DFT results

Compound	Symmetry	System	Theory	Remark	Result	measured
monoclinic Ge3 N8 Si3	Pm	-	PBE	-	theoretical energy band gap 3.08 eV	-
LiBiO2	R-3m	-	PBE	-	electron effective mass 0.37 m_0	-
orthorhombic Ge1 O4 Sn1	Cmmm	+1% biaxial strain in the (001) plane	PBEsol	-	theoretical energy band gap 0.83 eV	-
monoclinic Mo2 Se3 Te5 W2	Pm	+0.5% uniaxial strain along [010]	rev-vdW-DF2	-	density of states within about 0.4 eV of the Fermi energy 0.316 states/eV per atom; elastic strain energy 0.261 meV per atom; longitudinal stress in uniaxial tension (+) or compression (−) 0.512 GPa	-
trigonal Nb1 S1 Se3 Sn1	P3m1	-	optB88-vdW	-	formation enthalpy -0.47 eV/atom	-
orthorhombic Hf1 O8 Ti1 Zr2	Pmm2	-	SCAN	-	theoretical smallest valence-to-conduction band gap at the same k-point 2.628 eV	-
cubic Ba1 Hf2 O6 Sr1	Fm-3m	-	mBJ	doubtful: the cell's symmetry or starting geometry may have kept it from a lower structure	theoretical smallest valence-to-conduction band gap at the same k-point 5.117 eV	-
rhombohedral Al3 Ga2 P5	R3m	-	PBEsol	-	density 3.067 g/cm^3; ⟨dNN⟩ 2.361 angstrom; unit cell dimension a 3.859 angstrom; lattice constant c 47.26 angstrom; Al-site bond length averaged over the 4 nearest neighbours 2.365 angstrom	-
tetragonal Br1 Gd1 O1	P4/nmm	-3% biaxial strain in the (001) plane	SevenNet-l3i5+D3(BJ) (machine-learned potential)	without LO-TO splitting	top zone-centre optical mode 529 cm-1	-
Sr2AlNbO6	P4/mmm	-1% biaxial strain in the (100) plane	r²SCAN	-	lattice constant c 7.713 angstrom; density 5.473 g/cm^3; ⟨dNN⟩ 2.067 angstrom; shortest O–neighbor distance in the first coordination shell 1.914 angstrom; distance from oxygen to the furthest atom in its first coordination sphere 1.977 angstrom; (100) out-of-plane strain 0.585 %	-
tetragonal B1 In1 N4 Sc2	P4/mmm	-	PBEsol	-	cell volume per atom 11.1 Å^3/atom	-
tetragonal Co2 Dy1 Si2	I4/mmm	-	PBEsol	-	total magnetic moment per atom 0.99 μ_B/atom	-
tetragonal Mg2 O3 Zn1	I4/mmm	+1.5% biaxial strain in the (001) plane, other dimensions held	PBEsol	-	elastic strain energy 4.565 meV per atom; mean in-plane stress σ∥ (positive = tensile) 5.323 GPa	-
orthorhombic Mo3 Te8 W1	Imm2	-	LAK	-	theoretical smallest valence-to-conduction band gap at the same k-point 1.038 eV	-
marcasite FeTe2	-	-	PET-OMat-S (machine-learned potential)	-	wavenumber of the lowest-lying optical phonon at the Brillouin zone centre (negative if imaginary) 105.9 cm-1	-
cubic Cd1 Cl2	Fm-3m	-	PET-MAD-S 1.6+D3(BJ) (machine-learned potential)	-	formation enthalpy -1.21 eV/atom	Cd1 Cl2 (R-3m): formation enthalpy -389 kJ/mol (298 K)
trigonal C3 Ge1 Pb4	P3m1	-	r²SCAN	-	theoretical energy band gap 0.00 eV	-
TiZrS4	P-3m1	-2.4% biaxial strain in the (0001) plane	r2SCAN+D3(BJ)	-	theoretical energy band gap 0.39 eV	-
TaSiC2	P3m1	-	PBEsol	-	cell volume per atom 12.2 Å^3/atom	-
cubic As3 Ba4	I-43d	-	SevenNet-0 (machine-learned potential)	-	formation enthalpy -1.15 eV/atom	-
pyrite CoS2	-	at 4.5 GPa	PBEsol	-	density of states within about 0.4 eV of the Fermi energy 0.738 states/eV per atom	-
orthorhombic Cu3 Rh1	Cmme	at 2 GPa	PBEsol	-	unit cell dimension a 2.653 angstrom; b 4.335 angstrom; lattice constant c 16.98 angstrom; density 9.984 g/cm^3; ⟨dNN⟩ 2.470 angstrom; shortest Cu–neighbor distance in the first coordination shell 2.444 angstrom	-
tetragonal B1 Ga1 P2	P-4m2	-	HSE06@PBE	-	theoretical energy band gap 1.08 eV	-
trigonal Bi2 Ni1 Ru1	P-3m1	-	PBE	-	unit cell dimension a 4.160 angstrom; lattice constant c 5.500 angstrom; density 11.64 g/cm^3; ⟨dNN⟩ 2.753 angstrom; shortest Ru–neighbor distance in the first coordination shell 2.750 angstrom; distance from ruthenium to the furthest atom in its first coordination sphere 2.778 angstrom	-
zinc-blende SiGe	F-43m	-	MACE-MPA-0 (machine-learned potential)	-	shear modulus (VRH average) 42.90 GPa; Young's modulus (Voigt–Reuss–Hill average) 108.1 GPa; E − E(Imm2) 12.97 meV per atom; Hill-averaged Poisson ratio 0.260; Vickers hardness HV from an empirical formula 6.478 GPa; polycrystalline longitudinal sound velocity 5.862 km/s	-
cubic SrTiO3	-	+1.5% biaxial strain in the (001) plane	PBEsol	-	wavenumber of the lowest-lying optical phonon at the Brillouin zone centre (negative if imaginary) -163.6 cm-1	-
hexagonal F9 Mg1 Mn2 Rb3	P63/mmc	-	r²SCAN	-	total magnetic moment per atom 0.00 μ_B/atom	-
tetragonal In1 Li1 Te2	I4/mcm	-	PBEsol	doubtful: it includes the strain energy of another functional's geometry	formation enthalpy -0.47 eV/atom	-
cubic Ag1 O3 P1	Fd-3m	-	PBE	doubtful: the gap is so narrow that the bands may be inverted	directional harmonic mean hole mass ⟨1/mh*⟩⁻¹ 1.583 m_0	-
monoclinic Cd1 Mg10 Tl1	C2	-	PBE+D3(BJ)	doubtful: it includes the strain energy of another functional's geometry	formation enthalpy -0.01 eV/atom	-
trigonal In4 S1 Se2 Te1	P3m1	P3m1 order with 12% unlike pairs	PET-MAD-S 1.6 (machine-learned potential)	doubtful: it includes the strain energy of another functional's geometry	E_rel (reference: P3m1 ordering, 25% unlike pairs) -1.578 meV per atom	-
orthorhombic Mg3 Pt1 Se2 Te2	Pmmm	-	PET-OMat-S (machine-learned potential)	-	wavenumber of the lowest-lying optical phonon at the Brillouin zone centre (negative if imaginary) -79.98 cm-1	-